DFT results

Compound	Space group	Case	Method	PM-state E_gap (DMFT) [eV]	Effective mass enhancement from dynamical mean-field theory	Largest PM-state long-lived site magnetic moment along one axis calculated with DMFT [μ_B]
TiW6Fe	No. 166	double counting: fixed, bands: r2scan, kelvin: 600	r2SCAN+DMFT at 600 K with a fixed double counting, paramagnetic	0.0	1.42	0.77